Computed values

PBEsol on r2SCAN geometries gives In on the Ta site in TaSi2 (tantalum disilicide) [P6_222, hexagonal] (chemical potentials bounded by the elemental phases or spontaneous vacancy formation, competing compounds not considered) (remark: not checked against measurements) a solution energy (Ta-rich, In from bulk In) of 4.77 eV and a solution energy (Si-rich, In from bulk In) of 3.02 eV.
RPBE on r2SCAN geometries predicts that Ga on the Al site in AuAl2 (purple gold) [Fm-3m, cubic] (chemical potentials bounded by the elemental phases or spontaneous vacancy formation, competing compounds not considered) (remark: not checked against measurements) has a solution energy (Au-rich, Ga from bulk Ga) of -0.28 eV and a solution energy (Al-rich, Ga from bulk Ga) of 0.35 eV.
PBEsol on r2SCAN geometries predicts that Pd on the Ni site in Ni2Si (dinickel silicide) [Pnma, orthorhombic] (most favorable crystallographically distinct site, rich conditions limited only by the pure elements or spontaneous vacancies, no other intermetallics or compounds included) (remark: not checked against measurements) has a solution energy (Ni-rich, Pd from bulk Pd) of 0.19 eV and a solution energy (Si-rich, Pd from bulk Pd) of -0.74 eV.
r²SCAN gives Ir on Ni's site in NiSi2 [Fm-3m] (remark: not checked against measurements) a solution energy (against bulk Ir and bulk Ni) of -0.84 eV.
optB86b-vdW on r2SCAN geometries predicts that Ru on Al's site in OsAl [Pm-3m] (rich limits set by the pure elements or spontaneous vacancies, ignoring other compounds) (remark: not checked against measurements) has a solution energy (Os-rich, Ru from bulk Ru) of 1.28 eV and a solution energy (Al-rich, Ru from bulk Ru) of 2.02 eV.
r2SCAN+rVV10 on r2SCAN geometries gives an extra Pd atom in amorphous HfO2 (charge 0, mean over cells' lowest sites) (remark: not checked against measurements; a learned potential made the glass; the glass settled further in some cells) a solution energy (against bulk Pd) of 1.32 eV and a solution energy (against a free Pd atom) of -3.12 eV.
PBEsol on r2SCAN geometries predicts that P interstitial in a-Ru50Ta50 (relaxation started from the biggest holes in the network, averaged over sites) (remark: not checked against measurements; a learned potential made the glass) has a solution energy (against bulk P) of -1.85 eV and a solution energy at the easiest hop's saddle (against bulk P) of -0.73 eV.
PBEsol on r2SCAN geometries gives Ta in an interstitial position in V2AlC (vanadium aluminum carbide) [P6_3/mmc, hexagonal] (remark: not checked against measurements; it pushes an atom of V off its site) a solution energy (against bulk Ta) of 4.25 eV.
DD-PBE0 on r2SCAN geometries gives an extra Sn atom in amorphous Si2N2O (charge +1, Fermi level at mid-gap, mean over cells' lowest sites) (remark: not checked against measurements; a learned potential made the glass; the guest binds to a flaw of the glass in some cells) a solution energy (against a free Sn atom) of -0.47 eV.
PBEsol on r2SCAN geometries predicts that Sb in an interstitial position in Ta4N5 [I4/m, tetragonal] (remark: not checked against measurements; a lower, disordered structure isn't counted; a lower resting form isn't counted; it pushes an atom of Ta off its site) has a solution energy (against bulk Sb) of 6.61 eV.
DD-PBE0 on r2SCAN geometries predicts that interstitial Mo in densified vitreous SiO2 (defect charge +1, EF at mid-gap, mean over cells (lowest-energy site in each)) (remark: not checked against measurements; the glass is a bond-switching model) has a solution energy (against a free Mo atom) of -1.64 eV.
optB86b-vdW on r2SCAN geometries gives Al on the N site in Ta4N3 [I4/mmm, tetragonal] (B1-derived structure with ordered vacancies, energetically preferred inequivalent site) (remark: not checked against measurements) a solution energy (against bulk Al and N2) of 7.68 eV.